Ti_Si + H near the Si4O5N2/Si(001) interface, 3.1 Å from interface 1 on the Si side by TASK (remark: one site in one model; one charge is only metastable; the passivant doesn't stay bonded at the defect; includes a wider rearrangement of the stack; not checked against measurements) → Fermi energy relative to the Si VBM at which charge states +1 and 0 are equally stable -0.02 eV
interstitial B near the interface of SiO2 on Si(001) (model 2), 0.6 Å into the Si from interface 1, bonded to 2 O + 1 Si at charge +1, bonded to 2 O + 1 Si at charge -1 by HISS (remark: one site in one model; includes a wider rearrangement of the stack; not converged with the cell's size; the same calculation in HSE06 missed its lab check) → Fermi energy relative to the Si VBM at which charge states +1 and 0 are equally stable 0.45 eV
Si vacancy near the interface of a Hf0.5Zr0.5O2/SiO2 stack on Si(001), at a depth of 7.2 Å in the Si from interface 1, between its upper (001) surface and SiO2, site bound to 4 Si by HSE (remark: one site in one model; a nearby site is lower; a lower state of another sort isn't counted; this method missed its lab check) → Fermi energy relative to the Si VBM at which charge states +1 and 0 are equally stable 0.24 eV, CTL (+1/0) depth below the Si CBM 0.88 eV, ε(+1/0) − E_VBM, a-SiO2 4.22 eV, trap level (+1/0) below E_C of a-SiO2 3.25 eV, ε(+1/0) − E_VBM, a-Hf0.5Zr0.5O2 3.36 eV, trap level (+1/0) below E_C of a-Hf0.5Zr0.5O2 1.95 eV
near-interface H interstitial in HfSiO4/Si(001), 0.1 Å into the amorphous HfSiO4 from interface 2, the lower (001) face of Si against HfSiO4, bonded to 2 Si at charge +1, bonded to 1 Si at charge -1 by HSE (remark: one site in one model; this method missed its lab check) → Fermi energy relative to the Si VBM at which charge states +1 and -1 are equally stable 0.74 eV, CTL (+1/-1) depth below the Si CBM 0.39 eV, ε(+1/-1) − E_VBM, a-HfSiO4 4.07 eV, trap level (+1/-1) below E_C of a-HfSiO4 1.83 eV
near-interface O interstitial in Si2N2O/Si(001), depth 1.8 Å in Si (interface 2), bonded to 2 Si in charge state 0 and to 2 Si in charge state -2 by TASK (remark: one site in one model; one charge is only metastable; the same calculation in HSE06 missed its lab check) → Fermi energy relative to the Si VBM at which charge states 0 and -1 are equally stable 3.56 eV, Fermi energy relative to the Si VBM at which charge states 0 and -2 are equally stable 2.03 eV
substitutional Hf on the Si site near the Si(001) surface covered with HfO2, 2.7 Å into the Si from interface 2, the lower (001) face of Si against HfO2, at a site bonded to 4 Si by HISS (remark: one site in one model; one charge is only metastable; includes a wider rearrangement of the stack; not converged with the cell's size; its depth differs with its charge) → Fermi energy relative to the Si VBM at which charge states +2 and +1 are equally stable -0.35 eV
single Si vacancy in the near-interface region of Al2O3 on (001)-oriented Si, 0.2 Å into the Si from interface 1, the upper (001) face of Si against Al2O3, at a site bonded to 2 O + 2 Si by HSE (remark: one site in one model; one charge is only metastable; includes a wider rearrangement of the stack; the carrier is trapped on other atoms nearby; its rebonding leaves an atom further out short of a bond; not converged with the cell's size; this method missed its lab check) → Fermi energy relative to the Si VBM at which charge states -1 and -2 are equally stable 1.47 eV, CTL (-1/-2) depth below the Si CBM -0.34 eV, ε(-1/-2) − E_VBM, a-Al2O3 3.65 eV, trap level (-1/-2) below E_C of a-Al2O3 1.78 eV
N_Si + H near the Si3N4/Si(001) interface, 4.3 Å from interface 1 on the Si side by HSE (remark: one site in one model; a metastable level; this method missed its lab check) → Fermi energy relative to the Si VBM at which charge states +2 and +1 are equally stable 0.48 eV
a Si vacancy near the interface of ZrO2/SiO2 on Si(001), 1.7 Å into the Si from interface 1, the upper (001) face of Si against SiO2, at a site bonded to 4 Si by r²SCAN (remark: one site in one model; one charge is only metastable; a nearby site is lower; a lower state of another sort isn't counted; includes a wider rearrangement of the stack; not converged with the cell's size; the same calculation in HSE06 missed its lab check) → Fermi energy relative to the Si VBM at which charge states -1 and -2 are equally stable 1.40 eV